| formula | system | theory | remark | result |
|---|---|---|---|---|
| amorphous InGaZnO4 with 6.9 OH per nm² | C atom (in C6H16N2Zr; bonded to 3 H and C; one of 2 alike) of the adsorbed product of the step O-H* + O-Zr(NEtMe)3* → (O)2Zr(NEtMe)2* + HNEtMe (earlier: Zr(NEtMe)4 binds at O-H and loses NEtMe as HNEtMe), coverage 0.86 per nm² | r2SCAN ΔSCF on r2SCAN+rVV10 geometries | its lab check passed, but had no case like this; one small patch, and a learned potential made the glass; the surface is metastable, as it has a lower form; the product may have lower forms | C 1s BE (vs. E_vac of the adsorbate-free surface, one-point calibration to experiment) 289.15 eV |
| amorphous SiO2 with a surface fluorine density of 4.1 nm⁻² | C atom (bonded to 3 C and Hf; one of 2 alike) of intact adsorbed Hf(MeCp)2Me(OMe), coverage 0.69 × 10¹⁴ cm⁻² | HSE06 ΔSCF on r2SCAN+rVV10 geometries | its lab check passed, but had no case like this; one small patch, and a learned potential made the glass; the surface is metastable, as it has a lower form; partly dissociated, with a bond stretched by over 18% | C 1s BE (vs. E_vac of the adsorbate-free surface, one-point calibration to experiment) 290.64 eV |
| clean, distorted cubic TaN(100) surface | C atom (bonded to H and 2 C, and to Ta of the surface; C-C 1.36 to 1.47 Å, C-surface Ta 2.85 Å; one of 2 alike) of intact adsorbed MgCp2, coverage 0.65 × 10¹⁴ cm⁻² | PBEsol ΔSCF on r2SCAN+rVV10 geometries | its lab check passed, but had no case like this; the thin slab distorts; the surface is metastable, as it has a lower form; partly dissociated, with a bond stretched by over 18%; the slab is probably too thin, so it may be 0.4 eV off | C 1s binding energy (referenced to the Fermi level, calibrated to one measured line) 284.59 eV |
| OH-terminated amorphous Al2O3 (7.2 OH nm⁻²) | C atom (in a molecule with no bond to the surface; bonded to 3 C and Pt) of intact adsorbed Pt(MeCp)Me3, coverage 0.90 × 10¹⁴ cm⁻² | PBEsol ΔSCF on r2SCAN+rVV10 geometries | its lab check passed, but had no case like this; one small patch, and a learned potential made the glass; the surface is metastable, as it has a lower form | C 1s BE (vs. E_vac of the adsorbate-free surface, one-point calibration to experiment) 289.87 eV |
| clean Si(111) 2×2, adatom/rest-atom reconstructed | C atom (in C2H5S; bonded to 2 H, C and S) of reacted EtSH (split into C2H5S (on Si) and H (on Si)), coverage 0.65 × 10¹⁴ cm⁻² | PBEsol ΔSCF on r2SCAN+rVV10 geometries | its lab check passed, but had no case like this; the real surface's full reconstruction is left out; other products may be lower | C 1s BE (vs. E_vac of the adsorbate-free surface, one-point calibration to experiment) 289.90 eV |
| uncovered (0001) face of ruthenium | C atom (bonded to 3 C and Hf) of intact adsorbed Hf(MeCp)2Me(OMe), coverage 0.63 × 10¹⁴ cm⁻² | PBEsol ΔSCF on r2SCAN+rVV10 geometries | its lab check passed, but had no case like this; partly dissociated, with a bond stretched by over 18%; at best metastable, as a reacted form is lower | C 1s binding energy (referenced to the Fermi level, calibrated to one measured line) 284.86 eV |
| monoclinic HfO2(001) after fluorination, with 7.6 F atoms/nm² in bridge sites | C atom (bonded to 3 H and N; one of 2 alike) of intact adsorbed SiMe3(NMe2), coverage 0.95 × 10¹⁴ cm⁻² | r2SCAN ΔSCF on r2SCAN+rVV10 geometries | its lab check passed, but had no case like this; one of several forms of this termination; the surface is metastable, as it has a lower form | C 1s BE (vs. E_vac of the adsorbate-free surface, one-point calibration to experiment) 290.91 eV |
| Mo(110)/a-SiO2/Mo(110) stack with 1.8 extra O atoms per nm² | added C atom (bonded to 5 Mo at 1.96 to 2.50 Å; 0.3 Å outside the electrode's outer plane) at interstitial C (0.3 Å outside the electrode's outer plane) in a stack | PBEsol ΔSCF on r2SCAN geometries | atoms' shifts narrowly missed their lab check; one small model of the interface; the stack has a lower, rebuilt form; the oxide's binding energies are probably too high | C 1s BE (vs. EF, calibrated to one measured line) 283.12 eV |
| β-Si3N4(0001) surface with 6.0 NH2 and 6.0 NH groups per nm² | C atom (in a molecule with no bond to the surface; bonded to 2 H, N and C; one of 4 alike) of intact adsorbed SiH2(NEt2)2, coverage 0.67 × 10¹⁴ cm⁻² | HSE06 ΔSCF on r2SCAN+rVV10 geometries | its lab check passed, but had no case like this | C 1s BE (vs. E_vac of the adsorbate-free surface, one-point calibration to experiment) 290.07 eV |
| chlorine-passivated Si0.5Ge0.5(100)-2×1 surface (one Cl on each dimer atom) | C atom (in C6H16NSi; bonded to H, N and 2 C; one of 2 alike) of reacted SiH3(NiPr2) (split into C6H16ClNSi (with Cl from the slab, with no bond to the surface) and H (on Ge)), coverage 0.82 × 10¹⁴ cm⁻² | PBEsol ΔSCF on r2SCAN+rVV10 geometries | its lab check passed, but had no case like this; one random arrangement of the alloy; other products may be lower | C 1s BE (vs. E_vac of the adsorbate-free surface, one-point calibration to experiment) 291.00 eV |
| anatase TiO2(001) hydroxylated to 4.7 terminal OH groups/nm² | C atom (in C3H6O; bonded to 3 H and C; one of 2 alike) of reacted acetone (turned into C3H7O2 (with OH from the slab, on Ti)), coverage 0.78 × 10¹⁴ cm⁻² | PBEsol ΔSCF on r2SCAN+rVV10 geometries | the real surface's full reconstruction is left out; other products may be lower | C 1s BE (vs. E_vac of the adsorbate-free surface, one-point calibration to experiment) 290.12 eV |
| bare GaN(10-10) | C atom (in CH3; bonded to 3 H, and to Ga of the surface) of reacted SiHMe3 (split into C2H7Si (on N) and CH3 (on Ga)), coverage 1.01 per nm² | r2SCAN ΔSCF on r2SCAN+rVV10 geometries | its lab check passed, but had no case like this; other products may be lower | C 1s BE (vs. E_vac of the adsorbate-free surface, one-point calibration to experiment) 288.53 eV |
| clean wurtzite ZnO(10-10) | C atom (in C2H3O2; bonded to 2 O and C) of reacted acetic acid (split into C2H3O2 (on Zn) and H (on O)), coverage 0.75 × 10¹⁴ cm⁻² | PBEsol ΔSCF on r2SCAN+rVV10 geometries | other products may be lower; less sure, as electrons probably drifted into a level that the hole pulls down | C 1s BE (vs. E_vac of the adsorbate-free surface, one-point calibration to experiment) 293.45 eV |
| Ir(111)-(2×2) with 0.25 ML of O in fcc sites | C atom (bonded to O and Co, and to 3 Ir of the surface) of intact adsorbed Co(CO)3(NO), coverage 0.98 × 10¹⁴ cm⁻² | RPBE ΔSCF on r2SCAN+rVV10 geometries | its lab check passed, but had no case like this; partly dissociated, with a bond stretched by over 18%; at best metastable, as a reacted form is lower | C 1s binding energy (referenced to the Fermi level, calibrated to one measured line) 285.20 eV |
| uncovered (111) face of rhodium | C atom (bonded to 2 C, and to 2 Rh of the surface) of intact adsorbed dicobalt hexacarbonyl tert-butylacetylene, coverage 1.01 × 10¹⁴ cm⁻² | RPBE ΔSCF on r2SCAN+rVV10 geometries | its lab check passed, but had no case like this; partly dissociated, with a bond stretched by over 18%; at best metastable, as a reacted form is lower | C 1s binding energy (referenced to the Fermi level, calibrated to one measured line) 283.70 eV |
| bare (10-10) face of AlN | C atom (bonded to H, 2 C and Ru; one of 7 alike) of intact adsorbed Ru(EtCp)2, coverage 0.59 × 10¹⁴ cm⁻² | PBEsol ΔSCF on r2SCAN+rVV10 geometries | its lab check passed, but had no case like this; partly dissociated, with a bond stretched by over 18% | C 1s BE (vs. E_vac of the adsorbate-free surface, one-point calibration to experiment) 289.50 eV |